Relaxed structures from a DFT study of AlCl3 adsorbed on Al/Ni-terminated NiAl(110) precovered with 3.2 PF3 per nm²

They can include metastable forms and reference structures, such as a clean host or a free molecule. Learned potentials proposed many of the starting structures, and made any amorphous part.

A slab (Al33Cl3F9Ni32P3), relaxed in rev-vdW-DF2 with the first 32 atoms held:
80
Lattice="9.9787 0 0 -3.3262 9.408 0 0 0 25" pbc="T T F"
Ni 0 0 6
Al 2.495 0 6
Ni 4.989 0 6
Al 7.484 0 6
Al -0.832 2.352 6
Ni 1.663 2.352 6
Al 4.158 2.352 6
Ni 6.652 2.352 6
Ni -1.663 4.704 6
Al 0.832 4.704 6
Ni 3.326 4.704 6
Al 5.821 4.704 6
Al -2.495 7.056 6
Ni 0 7.056 6
Al 2.495 7.056 6
Ni 4.989 7.056 6
Al 0.832 1.176 8.037
Ni 3.326 1.176 8.037
Al 5.821 1.176 8.037
Ni 8.316 1.176 8.037
Ni 0 3.528 8.037
Al 2.495 3.528 8.037
Ni 4.989 3.528 8.037
Al 7.484 3.528 8.037
Al -0.832 5.88 8.037
Ni 1.663 5.88 8.037
Al 4.158 5.88 8.037
Ni 6.653 5.88 8.037
Ni -1.663 8.232 8.037
Al 0.832 8.232 8.037
Ni 3.326 8.232 8.037
Al 5.821 8.232 8.037
Ni 5 0.001 10.008
Ni 1.66 2.363 10.008
Al 4.158 2.352 10.009
Al 5.808 4.686 10.035
Ni 8.3 4.675 10.05
Ni 4.967 7.032 10.05
Al -2.476 7.082 10.049
Ni 0.009 0.013 10.107
Al 7.507 0.022 10.063
Al 9.126 2.327 10.077
Ni 6.667 2.354 10.102
Al 0.844 4.733 10.063
Ni 3.324 4.719 10.103
Al 2.478 7.028 10.077
Ni 0.009 7.068 10.107
Al -0.842 9.393 10.062
Ni 3.336 1.19 11.931
Ni -0.008 3.542 11.924
Ni 6.643 5.867 11.895
Ni 3.342 8.23 11.924
Ni 4.972 3.504 11.973
Al 5.788 1.177 12.107
Al 0.852 1.251 12.089
Al 2.506 3.497 12.107
Al -0.886 5.872 12.056
Al 5.832 8.179 12.056
Al 0.895 8.276 12.089
Ni 8.325 1.139 12.227
Ni 1.624 5.877 12.227
Ni -1.636 8.27 12.216
Al 7.475 3.535 12.287
Al 4.167 5.875 12.288
P 8.23 0.805 14.29
Al 5.149 3.757 14.282
P 1.341 5.676 14.289
P -1.454 8.528 14.278
Cl 7.353 3.975 14.727
Cl 4.621 5.907 14.727
F -0.16 5.668 14.831
F 5.395 8.796 14.833
F 1.393 0.481 14.936
F -0.012 8.532 14.937
F 6.833 0.789 15.029
F 1.789 4.353 15.03
F 9.026 1.667 15.337
F 1.888 6.714 15.337
F -2.146 7.549 15.298
Cl 4.278 2.527 15.775

A slab (Al33Cl3F9Ni32P3), relaxed in rev-vdW-DF2 with the first 32 atoms held:
80
Lattice="9.9787 0 0 -3.3262 9.408 0 0 0 25" pbc="T T F"
Ni 0 0 6
Al 2.495 0 6
Ni 4.989 0 6
Al 7.484 0 6
Al -0.832 2.352 6
Ni 1.663 2.352 6
Al 4.158 2.352 6
Ni 6.652 2.352 6
Ni -1.663 4.704 6
Al 0.832 4.704 6
Ni 3.326 4.704 6
Al 5.821 4.704 6
Al -2.495 7.056 6
Ni 0 7.056 6
Al 2.495 7.056 6
Ni 4.989 7.056 6
Al 0.832 1.176 8.037
Ni 3.326 1.176 8.037
Al 5.821 1.176 8.037
Ni 8.316 1.176 8.037
Ni 0 3.528 8.037
Al 2.495 3.528 8.037
Ni 4.989 3.528 8.037
Al 7.484 3.528 8.037
Al -0.832 5.88 8.037
Ni 1.663 5.88 8.037
Al 4.158 5.88 8.037
Ni 6.653 5.88 8.037
Ni -1.663 8.232 8.037
Al 0.832 8.232 8.037
Ni 3.326 8.232 8.037
Al 5.821 8.232 8.037
Al 4.144 2.325 9.991
Ni 6.668 2.365 10.039
Ni 3.349 4.724 10.046
Al 5.83 4.709 10.037
Ni -3.32 9.403 10.024
Ni 1.677 9.394 10.048
Ni 1.643 2.339 10.053
Al -0.815 2.37 10.071
Al 0.822 4.683 10.065
Ni 8.317 4.674 10.102
Al -2.464 7.067 10.07
Ni 0.012 7.062 10.06
Al 2.529 7.077 10.091
Ni 4.984 7.059 10.087
Al -0.835 9.378 10.082
Al 4.156 9.387 10.067
Ni 3.352 1.175 11.949
Ni 8.338 1.185 11.924
Ni 4.969 3.473 11.916
Ni 1.685 5.869 11.928
Ni 6.648 5.86 11.927
Al 2.532 3.518 12.04
Al 0.848 1.138 12.082
Al 5.826 1.201 12.059
Al -0.802 5.862 12.084
Al 0.895 8.221 12.116
Al 5.883 8.225 12.071
Ni 0.023 3.491 12.24
Al 7.447 3.519 12.306
Al 4.165 5.827 12.31
Ni -1.598 8.198 12.282
Ni 3.401 8.265 12.267
Al 4.911 3.388 14.245
P 0.269 3.466 14.312
P 3.695 8.624 14.307
P -1.537 8.175 14.365
F 7.087 0.703 14.839
Cl 7.034 3.891 14.766
Cl 3.938 5.323 14.821
F 1.719 3.232 14.901
F 5.038 8.153 15.012
F -0.149 8.036 15.109
F 1.248 0.02 15.161
F -0.446 2.39 15.212
F -0.068 4.755 15.165
F -2.309 7.064 15.17
F 2.682 8.068 15.374
Cl 4.299 1.841 15.574

A slab (Al33Cl3F9Ni32P3), relaxed in rev-vdW-DF2 with the first 32 atoms held:
80
Lattice="9.9787 0 0 -3.3262 9.408 0 0 0 25" pbc="T T F"
Ni 0 0 6
Al 2.495 0 6
Ni 4.989 0 6
Al 7.484 0 6
Al -0.832 2.352 6
Ni 1.663 2.352 6
Al 4.158 2.352 6
Ni 6.652 2.352 6
Ni -1.663 4.704 6
Al 0.832 4.704 6
Ni 3.326 4.704 6
Al 5.821 4.704 6
Al -2.495 7.056 6
Ni 0 7.056 6
Al 2.495 7.056 6
Ni 4.989 7.056 6
Al 0.832 1.176 8.037
Ni 3.326 1.176 8.037
Al 5.821 1.176 8.037
Ni 8.316 1.176 8.037
Ni 0 3.528 8.037
Al 2.495 3.528 8.037
Ni 4.989 3.528 8.037
Al 7.484 3.528 8.037
Al -0.832 5.88 8.037
Ni 1.663 5.88 8.037
Al 4.158 5.88 8.037
Ni 6.653 5.88 8.037
Ni -1.663 8.232 8.037
Al 0.832 8.232 8.037
Ni 3.326 8.232 8.037
Al 5.821 8.232 8.037
Ni 9.954 0.008 10.025
Ni 1.653 2.342 10.043
Ni 6.657 2.359 10.043
Al 0.811 4.698 10
Ni 8.293 4.718 10.044
Ni -0.015 7.055 9.999
Al 2.494 0.027 10.06
Ni 4.976 0.022 10.099
Al 7.466 0.016 10.13
Al 4.131 2.343 10.064
Al 9.117 2.343 10.075
Ni 3.314 4.727 10.069
Al 5.819 4.74 10.08
Al 7.454 7.049 10.069
Al 2.504 7.1 10.064
Ni 4.985 7.074 10.105
Ni 4.96 3.524 11.921
Ni -0.011 3.579 11.93
Ni 1.592 5.894 11.941
Ni -1.701 8.264 11.922
Al 0.803 1.193 12.063
Al 5.806 1.222 12.097
Al 2.444 3.557 12.092
Al 7.439 3.598 12.084
Al -0.823 5.91 12.105
Al 0.762 8.202 12.073
Ni 3.279 8.22 12.137
Al 5.795 8.309 12.099
Ni 3.303 1.177 12.25
Al 4.124 5.851 12.16
Ni 8.295 1.276 12.29
Ni 6.635 5.976 12.259
P 3.189 1.146 14.335
Al 1.878 6.103 14.257
P 6.781 6.165 14.335
P 8.442 1.496 14.36
Cl 3.699 4.798 14.601
Cl 2.776 8.145 14.592
F -1.951 6.928 14.922
F -0.781 2.746 14.954
F 2.012 1.925 15.055
F -0.324 9.184 15.092
F 9.19 0.386 15.201
F 4.373 1.709 15.207
F 6.874 4.869 15.234
F 5.7 6.946 15.178
F 7.147 1.606 15.254
Cl 0.612 5.623 15.881

A slab (Al33Cl3F9Ni32P3), relaxed in rev-vdW-DF2 with the first 32 atoms held:
80
Lattice="9.9787 0 0 -3.3262 9.408 0 0 0 25" pbc="T T F"
Ni 0 0 6
Al 2.495 0 6
Ni 4.989 0 6
Al 7.484 0 6
Al -0.832 2.352 6
Ni 1.663 2.352 6
Al 4.158 2.352 6
Ni 6.652 2.352 6
Ni -1.663 4.704 6
Al 0.832 4.704 6
Ni 3.326 4.704 6
Al 5.821 4.704 6
Al -2.495 7.056 6
Ni 0 7.056 6
Al 2.495 7.056 6
Ni 4.989 7.056 6
Al 0.832 1.176 8.037
Ni 3.326 1.176 8.037
Al 5.821 1.176 8.037
Ni 8.316 1.176 8.037
Ni 0 3.528 8.037
Al 2.495 3.528 8.037
Ni 4.989 3.528 8.037
Al 7.484 3.528 8.037
Al -0.832 5.88 8.037
Ni 1.663 5.88 8.037
Al 4.158 5.88 8.037
Ni 6.653 5.88 8.037
Ni -1.663 8.232 8.037
Al 0.832 8.232 8.037
Ni 3.326 8.232 8.037
Al 5.821 8.232 8.037
Ni 9.96 0.012 10.034
Ni 6.661 2.359 10.046
Al 0.807 4.688 10
Ni 8.299 4.711 10.046
Ni -0.023 7.042 9.995
Al 2.506 7.098 10.046
Al 2.494 0.027 10.059
Ni 4.977 0.028 10.091
Al 7.469 0.017 10.128
Al 4.137 2.344 10.086
Al 9.126 2.34 10.078
Ni 1.674 2.358 10.083
Ni 3.29 4.689 10.064
Al 5.824 4.738 10.066
Al 7.456 7.04 10.072
Ni 4.997 7.084 10.069
Ni 0.012 3.575 11.937
Ni 4.987 3.556 11.928
Ni 1.593 5.88 11.91
Ni -1.698 8.25 11.919
Al 4.118 5.882 12.042
Al 0.775 8.181 12.039
Al 0.808 1.196 12.074
Al 5.801 1.229 12.105
Al 7.465 3.58 12.088
Al -0.834 5.904 12.133
Ni 3.28 8.229 12.126
Al 5.807 8.289 12.096
Ni 3.308 1.141 12.249
Ni 8.298 1.246 12.285
Al 2.492 3.57 12.267
Ni 6.605 5.944 12.282
Al 1.709 5.98 14.239
P 3.154 0.872 14.315
P 8.381 1.363 14.364
P 6.64 6.003 14.369
Cl 2.864 7.885 14.604
Cl 3.076 4.235 14.692
F -0.175 8.816 14.908
F 1.859 1.368 15.079
F -0.763 2.507 15.053
F -2.487 7.112 15.09
F 8.977 0.145 15.18
F 7.054 1.545 15.201
F 7.166 4.737 15.155
F 5.325 6.216 15.211
F 4.231 1.477 15.292
Cl 0.232 5.779 15.746

A slab (Al33Cl3F9Ni32P3), relaxed in rev-vdW-DF2 with the first 32 atoms held:
80
Lattice="9.9787 0 0 -3.3262 9.408 0 0 0 25" pbc="T T F"
Ni 0 0 6
Al 2.495 0 6
Ni 4.989 0 6
Al 7.484 0 6
Al -0.832 2.352 6
Ni 1.663 2.352 6
Al 4.158 2.352 6
Ni 6.652 2.352 6
Ni -1.663 4.704 6
Al 0.832 4.704 6
Ni 3.326 4.704 6
Al 5.821 4.704 6
Al -2.495 7.056 6
Ni 0 7.056 6
Al 2.495 7.056 6
Ni 4.989 7.056 6
Al 0.832 1.176 8.037
Ni 3.326 1.176 8.037
Al 5.821 1.176 8.037
Ni 8.316 1.176 8.037
Ni 0 3.528 8.037
Al 2.495 3.528 8.037
Ni 4.989 3.528 8.037
Al 7.484 3.528 8.037
Al -0.832 5.88 8.037
Ni 1.663 5.88 8.037
Al 4.158 5.88 8.037
Ni 6.653 5.88 8.037
Ni -1.663 8.232 8.037
Al 0.832 8.232 8.037
Ni 3.326 8.232 8.037
Al 5.821 8.232 8.037
Ni 0.008 0.007 10.046
Al 4.134 2.336 10
Ni 1.646 2.359 10.047
Ni 3.303 4.69 9.995
Al 5.832 4.746 10.046
Ni -0.018 7.068 10.034
Ni 5 0.007 10.083
Ni 6.616 2.337 10.063
Al -0.829 2.386 10.066
Ni -1.656 4.732 10.069
Al 0.804 4.688 10.072
Al 2.494 7.083 10.059
Ni 4.977 7.084 10.091
Al 7.469 7.073 10.128
Al -0.852 9.396 10.078
Al 4.137 9.4 10.086
Ni 3.338 1.223 11.937
Ni 8.313 1.204 11.928
Ni 4.92 3.528 11.91
Ni 1.629 5.898 11.919
Al 7.445 3.529 12.042
Al 4.102 5.829 12.039
Al 0.812 1.227 12.088
Al 2.493 3.552 12.133
Al -0.845 5.936 12.097
Ni 6.607 5.878 12.125
Al 0.809 8.252 12.074
Al 5.802 8.284 12.106
Ni 3.31 8.197 12.249
Al 5.819 1.218 12.269
Ni -0.046 3.591 12.282
Ni -1.679 8.301 12.285
Al 5.036 3.629 14.239
P 3.156 7.927 14.314
P -0.01 3.645 14.369
P -1.594 8.42 14.364
Cl 6.196 5.529 14.606
Cl 6.392 1.878 14.693
F 3.158 6.462 14.906
F 2.569 0.156 15.051
F 0.832 4.761 15.092
F 1.86 8.419 15.08
F 0.53 2.381 15.15
F -1.326 3.842 15.213
F -0.999 7.203 15.181
F -2.92 8.605 15.202
F 4.233 8.534 15.291
Cl 3.557 3.432 15.746

A slab (Al33Cl3F9Ni32P3), relaxed in rev-vdW-DF2 with the first 32 atoms held:
80
Lattice="9.9787 0 0 -3.3262 9.408 0 0 0 25" pbc="T T F"
Ni 0 0 6
Al 2.495 0 6
Ni 4.989 0 6
Al 7.484 0 6
Al -0.832 2.352 6
Ni 1.663 2.352 6
Al 4.158 2.352 6
Ni 6.652 2.352 6
Ni -1.663 4.704 6
Al 0.832 4.704 6
Ni 3.326 4.704 6
Al 5.821 4.704 6
Al -2.495 7.056 6
Ni 0 7.056 6
Al 2.495 7.056 6
Ni 4.989 7.056 6
Al 0.832 1.176 8.037
Ni 3.326 1.176 8.037
Al 5.821 1.176 8.037
Ni 8.316 1.176 8.037
Ni 0 3.528 8.037
Al 2.495 3.528 8.037
Ni 4.989 3.528 8.037
Al 7.484 3.528 8.037
Al -0.832 5.88 8.037
Ni 1.663 5.88 8.037
Al 4.158 5.88 8.037
Ni 6.653 5.88 8.037
Ni -1.663 8.232 8.037
Al 0.832 8.232 8.037
Ni 3.326 8.232 8.037
Al 5.821 8.232 8.037
Ni 0.006 0.004 10.035
Ni 6.652 2.36 10.037
Al 0.828 4.699 10.038
Ni 3.33 4.692 10.016
Ni -0.013 7.054 10.021
Al 2.493 7.057 10.037
Al 2.512 0.015 10.077
Ni 4.982 0.008 10.065
Al 7.5 0.026 10.09
Ni 1.673 2.341 10.056
Al 4.143 2.334 10.079
Al 9.135 2.337 10.088
Al 5.831 4.728 10.076
Ni 8.304 4.712 10.06
Al 7.471 7.038 10.079
Ni 4.998 7.054 10.066
Ni 4.986 3.537 11.94
Ni -1.659 8.231 11.943
Ni 0.014 3.554 11.958
Ni 1.652 5.873 11.963
Ni 3.311 8.217 11.954
Al 0.831 1.182 12.09
Al 5.825 1.184 12.091
Al 7.483 3.534 12.092
Al 2.486 3.559 12.144
Al 4.094 5.877 12.122
Al 0.844 8.178 12.128
Al 5.822 8.246 12.089
Ni 3.336 1.16 12.235
Al -0.807 5.885 12.164
Ni 6.627 5.897 12.235
Ni 8.321 1.192 12.329
P 3.315 1.054 14.318
P 6.471 5.839 14.315
P 8.264 1.122 14.386
F 1.953 0.697 15.04
F 6.798 4.478 15.049
F 5.072 6.106 15.011
F 4.223 0.003 15.078
F 6.962 1.428 15.222
F 3.701 2.322 15.167
F 7.331 6.802 15.212
F 5.413 9.272 15.214
F -0.743 2.197 15.298
Cl 0.258 5.101 15.475
Al -0.248 3.483 16.768
Cl 1.371 2.496 17.656
Cl 7.946 3.601 17.856

A slab (Al33Cl3F9Ni32P3), relaxed in rev-vdW-DF2 with the first 32 atoms held:
80
Lattice="9.9787 0 0 -3.3262 9.408 0 0 0 25" pbc="T T F"
Ni 0 0 6
Al 2.495 0 6
Ni 4.989 0 6
Al 7.484 0 6
Al -0.832 2.352 6
Ni 1.663 2.352 6
Al 4.158 2.352 6
Ni 6.652 2.352 6
Ni -1.663 4.704 6
Al 0.832 4.704 6
Ni 3.326 4.704 6
Al 5.821 4.704 6
Al -2.495 7.056 6
Ni 0 7.056 6
Al 2.495 7.056 6
Ni 4.989 7.056 6
Al 0.832 1.176 8.037
Ni 3.326 1.176 8.037
Al 5.821 1.176 8.037
Ni 8.316 1.176 8.037
Ni 0 3.528 8.037
Al 2.495 3.528 8.037
Ni 4.989 3.528 8.037
Al 7.484 3.528 8.037
Al -0.832 5.88 8.037
Ni 1.663 5.88 8.037
Al 4.158 5.88 8.037
Ni 6.653 5.88 8.037
Ni -1.663 8.232 8.037
Al 0.832 8.232 8.037
Ni 3.326 8.232 8.037
Al 5.821 8.232 8.037
Ni 9.97 0.003 10.045
Al 0.833 4.709 10.037
Ni 3.334 4.697 10.02
Ni -0.011 7.063 10.026
Al 2.493 7.057 10.042
Al 2.509 0.021 10.079
Ni 4.976 0.006 10.059
Al 7.491 0.013 10.085
Al 4.147 2.335 10.086
Ni 6.657 2.345 10.055
Al 9.137 2.342 10.08
Ni 1.678 2.352 10.062
Al 5.834 4.719 10.083
Ni 8.306 4.716 10.06
Ni 4.996 7.042 10.061
Al 7.469 7.037 10.079
Ni -1.661 8.232 11.942
Ni 4.993 3.53 11.96
Ni 0.025 3.562 11.951
Ni 1.664 5.876 11.982
Ni 3.31 8.207 11.966
Al 0.826 1.181 12.072
Al 5.814 1.168 12.101
Al 7.491 3.532 12.09
Al 2.494 3.57 12.141
Al -0.789 5.885 12.145
Al 4.11 5.871 12.131
Al 0.845 8.186 12.135
Al 5.813 8.231 12.082
Ni 3.319 1.171 12.263
Ni 8.319 1.181 12.272
Ni 6.651 5.887 12.255
P 3.215 1.145 14.343
P 6.568 5.895 14.333
P 8.37 1.149 14.354
F 9.158 -0.001 15.112
F 1.952 1.764 15.078
F 8.981 2.37 15.146
F 6.858 4.565 15.144
F 5.209 6.276 15.057
F -0.113 9.165 15.097
F 7.02 1.034 15.168
F 4.323 1.853 15.214
F 7.509 6.854 15.161
Cl 2.537 7.853 16.617
Cl -0.076 5.368 16.817
Al 1.943 5.87 16.83
Cl 3.369 4.379 17.09

A slab (Al33Cl3F9Ni32P3), relaxed in rev-vdW-DF2 with the first 32 atoms held:
80
Lattice="9.9787 0 0 -3.3262 9.408 0 0 0 25" pbc="T T F"
Ni 0 0 6
Al 2.495 0 6
Ni 4.989 0 6
Al 7.484 0 6
Al -0.832 2.352 6
Ni 1.663 2.352 6
Al 4.158 2.352 6
Ni 6.652 2.352 6
Ni -1.663 4.704 6
Al 0.832 4.704 6
Ni 3.326 4.704 6
Al 5.821 4.704 6
Al -2.495 7.056 6
Ni 0 7.056 6
Al 2.495 7.056 6
Ni 4.989 7.056 6
Al 0.832 1.176 8.037
Ni 3.326 1.176 8.037
Al 5.821 1.176 8.037
Ni 8.316 1.176 8.037
Ni 0 3.528 8.037
Al 2.495 3.528 8.037
Ni 4.989 3.528 8.037
Al 7.484 3.528 8.037
Al -0.832 5.88 8.037
Ni 1.663 5.88 8.037
Al 4.158 5.88 8.037
Ni 6.653 5.88 8.037
Ni -1.663 8.232 8.037
Al 0.832 8.232 8.037
Ni 3.326 8.232 8.037
Al 5.821 8.232 8.037
Ni 1.659 2.356 10.007
Al 4.165 2.361 10.034
Ni -1.659 4.7 10.015
Al 5.816 4.698 10.037
Ni 4.984 7.057 10.018
Ni 1.668 9.404 10.008
Al 7.5 0.018 10.073
Ni 6.672 2.338 10.076
Al 9.132 2.333 10.073
Al 0.845 4.726 10.071
Ni 3.308 4.718 10.076
Al 2.483 7.036 10.076
Al -2.483 7.073 10.077
Ni 0 7.056 10.121
Ni -3.326 9.407 10.121
Al -0.845 9.388 10.069
Ni 3.337 1.191 11.947
Ni 0.002 3.537 11.942
Ni 3.333 8.235 11.947
Ni 4.993 3.531 11.964
Ni 6.632 5.854 11.963
Al 0.858 1.234 12.088
Al 5.776 1.177 12.115
Al 2.514 3.486 12.115
Al 7.472 3.56 12.127
Al -0.881 5.842 12.099
Al 4.187 5.879 12.139
Al 5.799 8.176 12.103
Al 0.879 8.274 12.089
Ni 8.315 1.169 12.228
Ni 1.652 5.874 12.23
Ni -1.654 8.244 12.23
P 8.17 1.153 14.306
P 1.65 5.721 14.308
P -1.515 8.431 14.3
F 1.287 0.341 15.018
F 6.796 1.54 15.007
F 2.411 4.519 15.014
F -0.093 8.419 15.01
F 0.276 5.541 15.08
F 5.082 9.217 15.112
F 9.098 2.09 15.171
F 2.238 6.882 15.196
F -2.224 7.39 15.249
Cl 4.929 6.348 16.805
Al 5.757 4.453 17.023
Cl 4.525 2.778 17.109
Cl 7.82 4.273 17.207

A slab (Al32F9Ni32P3), relaxed in rev-vdW-DF2 with the first 32 atoms held:
76
Lattice="9.9787 0 0 -3.3262 9.408 0 0 0 25" pbc="T T F"
Ni 0 0 6
Al 2.495 0 6
Ni 4.989 0 6
Al 7.484 0 6
Al -0.832 2.352 6
Ni 1.663 2.352 6
Al 4.158 2.352 6
Ni 6.652 2.352 6
Ni -1.663 4.704 6
Al 0.832 4.704 6
Ni 3.326 4.704 6
Al 5.821 4.704 6
Al -2.495 7.056 6
Ni 0 7.056 6
Al 2.495 7.056 6
Ni 4.989 7.056 6
Al 0.832 1.176 8.037
Ni 3.326 1.176 8.037
Al 5.821 1.176 8.037
Ni 8.316 1.176 8.037
Ni 0 3.528 8.037
Al 2.495 3.528 8.037
Ni 4.989 3.528 8.037
Al 7.484 3.528 8.037
Al -0.832 5.88 8.037
Ni 1.663 5.88 8.037
Al 4.158 5.88 8.037
Ni 6.653 5.88 8.037
Ni -1.663 8.232 8.037
Al 0.832 8.232 8.037
Ni 3.326 8.232 8.037
Al 5.821 8.232 8.037
Ni 1.656 2.354 10.007
Al 4.163 2.359 10.033
Ni -1.657 4.701 10.016
Al 5.817 4.699 10.036
Ni 4.985 7.061 10.016
Ni 1.667 9.401 10.007
Ni 0 0 10.109
Al 7.501 0.022 10.077
Ni 6.67 2.341 10.073
Al 9.13 2.333 10.081
Al 0.847 4.727 10.078
Ni 3.31 4.716 10.073
Al 2.482 7.033 10.081
Al -2.481 7.075 10.079
Ni 0 7.056 10.109
Al -0.847 9.386 10.071
Ni 3.335 1.189 11.945
Ni 0.002 3.538 11.945
Ni 3.335 8.237 11.945
Ni 4.992 3.531 11.962
Ni 6.636 5.856 11.958
Al 0.849 1.233 12.094
Al 5.771 1.177 12.115
Al 2.513 3.481 12.115
Al 7.473 3.562 12.135
Al -0.872 5.846 12.106
Al 4.194 5.881 12.135
Al 5.802 8.182 12.106
Al 0.879 8.268 12.094
Ni 8.302 1.174 12.245
Ni 1.666 5.867 12.245
Ni -1.653 8.246 12.233
P 8.132 1.151 14.323
P 1.702 5.7 14.323
P -1.533 8.416 14.304
F 1.285 0.332 15.023
F 6.727 1.441 15.008
F 2.446 4.473 15.008
F -0.115 8.38 15.023
F 0.344 5.558 15.129
F 5.124 9.229 15.128
F 8.982 2.143 15.212
F 2.356 6.833 15.21
F -2.263 7.382 15.248
